{"formula": "S5SeSn2Zr", "sg": "Cm", "xc": "TASK", "remark": "doubtful", "hole mass (harmonic mean over directions) [m_e]": 0.462}
{"formula": "AgAuB2O4", "sg": "C2", "xc": "PBEsol+D3(BJ)", "hole mass (harmonic mean over directions) [m_e]": 1.763}
{"formula": "O3Sn2Zn", "sg": "Pmn21", "xc": "rVV10", "hole mass (harmonic mean over directions) [m_e]": 0.592, "shear modulus (Hill average) [GPa]": 11.16, "Young's modulus (Hill average) [GPa]": 29.10, "Poisson's ratio (Hill average)": 0.304}
{"formula": "As3BaGe7P9", "sg": "P1", "xc": "PBEsol", "remark": "doubtful", "hole mass (harmonic mean over directions) [m_e]": 0.421}
{"formula": "Cu2GeSSe2", "sg": "Cmc21", "xc": "r2SCAN", "remark": "doubtful", "hole mass (harmonic mean over directions) [m_e]": 1.022}
{"formula": "ordered Li2Te0.75S0.25", "sg": "Pm-3m", "xc": "LDA", "hole mass (harmonic mean over directions) [m_e]": 0.484}
{"formula": "CdNa2S3SeSi", "sg": "Cm", "xc": "r2SCAN", "hole mass (harmonic mean over directions) [m_e]": 0.956, "energy of mixing from Na2CdSiSe4 and Na2CdSiS4 in the I-42m structure [meV/atom]": 1.775}
{"formula": "Ba2CaS2Se2Sr", "sg": "P2/m", "xc": "PBEsol", "hole mass (harmonic mean over directions) [m_e]": 0.481, "shear modulus (Hill average) [GPa]": 27.83, "Young's modulus (Hill average) [GPa]": 69.74, "highest zone-centre vibration of the computed cell [cm⁻¹]": 217.7, "energy of mixing from Ba2SrCaSe4 and Ba2SrCaS4 in the P2/m structure [meV/atom]": 8.155, "Poisson's ratio (Hill average)": 0.253}
{"formula": "CuNiO7V2", "sg": "Cc", "xc": "HSE06", "hole mass (harmonic mean over directions) [m_e]": 1.958, "largest spin moment on one atom [μB]": 1.737, "energy of mixing from Cu2V2O7 and Ni2V2O7 in the C2/c structure [meV/atom]": 1.478}
{"formula": "Cd2CuGaS2Te2", "sg": "C2", "xc": "r2SCAN", "hole mass (harmonic mean over directions) [m_e]": 0.334, "energy of mixing from CuCd2GaTe4 and CuCd2GaS4 in the I-42m structure [meV/atom]": 27.58}
{"formula": "BeHg2Mg2Se3Te2", "sg": "Cm", "xc": "r2SCAN", "remark": "doubtful: two programs disagree under PBEsol", "hole mass (harmonic mean over directions) [m_e]": 0.544}
{"formula": "BrClH4Hg2N2", "sg": "Pmm2", "xc": "rev-vdW-DF2", "remark": "doubtful", "hole mass (harmonic mean over directions) [m_e]": 0.830}
{"formula": "BaO3Sr2", "sg": "Immm", "xc": "r2SCAN-L", "remark": "doubtful", "hole mass (harmonic mean over directions) [m_e]": 1.019}
{"formula": "Ge6PbSi4Sn", "sg": "C2", "xc": "GLLB-SC", "hole mass (harmonic mean over directions) [m_e]": 0.095}
{"formula": "Al2As5GaIn2", "sg": "C2", "xc": "r2SCAN", "hole mass (harmonic mean over directions) [m_e]": 0.168}
{"formula": "Bi5SbS3Te6", "sg": "Cm", "case": "sheet, 1 layer", "xc": "LDA", "hole mass (harmonic mean over directions) [m_e]": 0.312}
{"formula": "Mg2GeO4", "sg": "Fd-3m", "xc": "revTPSS", "hole mass (harmonic mean over directions) [m_e]": 0.870}
{"formula": "Ca2CdAsBi", "sg": "Cmc21", "xc": "LDA", "remark": "doubtful: the gap is so narrow that the bands may be inverted", "hole mass (harmonic mean over directions) [m_e]": 0.182}
{"formula": "BiCuS2SrTe", "sg": "Cmcm", "xc": "r2SCAN", "hole mass (harmonic mean over directions) [m_e]": 0.787}
{"formula": "SbPS4 (antimony thiophosphate)", "sg": "C2221", "xc": "LDA", "hole mass (harmonic mean over directions) [m_e]": 0.923}
{"formula": "S6Sb4Se2Si", "sg": "R3m", "xc": "MS2", "hole mass (harmonic mean over directions) [m_e]": 0.675, "median energy of the optical transitions [eV]": 3.744, "energy of mixing from Sb4SiSe8 and Sb4SiS8 in the F-43m structure [meV/atom]": 2.844}
{"formula": "AgGaTe3Zn", "sg": "Cm", "xc": "HSE12", "remark": "doubtful", "hole mass (harmonic mean over directions) [m_e]": 0.260}
{"formula": "Y2VAsO8", "sg": "I-4m2", "xc": "vdW-DF-cx", "hole mass (harmonic mean over directions) [m_e]": 3.876}
{"formula": "Li4O6TiZr", "sg": "C2", "xc": "mBJ", "remark": "doubtful", "hole mass (harmonic mean over directions) [m_e]": 1.633}